Calculated properties

Formula & Case & Method & Remark & Result \\
\hline
pristine Cu(111) & ordered monolayer of the carboxylic acid C12H25NO2 (R-COOH → RCOO* + ½ H2, R = 11-aminoundecyl), surface density 3.64 molecules per nm², 1 in each cell & BEEF-vdW on rev-vdW-DF2 geometries & this kind of calculation missed its lab check; such changes were mostly too negative & work-function modification Δϕ due to the coating -1.37 eV \\
pristine W(110) & ordered monolayer of the phosphonic acid C11H25O3P (R-PO(OH)2 → RPO3H* + ½ H2, R = undecyl), surface density 4.04 molecules per nm², 2 in each cell & rev-vdW-DF2 & this kind of calculation missed its lab check; such changes were mostly too negative & work-function modification Δϕ due to the coating -2.80 eV \\
pristine Mo(110) & ordered monolayer of the amine C4H11N (R-NH2 → RNH2*, R = butyl), surface density 4.77 molecules per nm², 1 in each cell & r²SCAN+rVV10 on rev-vdW-DF2 geometries & this kind of calculation missed its lab check; such changes were mostly too negative & work-function modification Δϕ due to the coating -2.76 eV \\
bare monoclinic HfO2(-111) & ordered monolayer of the amine C6H7N (R-NH2 → RNH2*, R = phenyl), 4.58 molecules per nm², 2 per cell & optB88-vdW on rev-vdW-DF2 geometries & this kind of calculation missed its lab check; such changes were mostly too negative; protons moved, so the layer isn't quite the equation's product & ΔWF upon coating (vacuum-level offset, band bending not included) -1.24 eV \\